Calculations on As substituting for Ge (As_{Ge}) in Mn2Ge (space group P63/mmc, hexagonal) (16.7% As-doped) with HSE03 yield an average DOS within approximately ±0.4 eV of the Fermi level of 0.622 states/eV per atom, a spin polarization around the Fermi energy of -49.77 %, a net spin magnetic moment per cell of 49.77 Bohr magnetons and a largest on-site spin moment of 4.242 Bohr magnetons.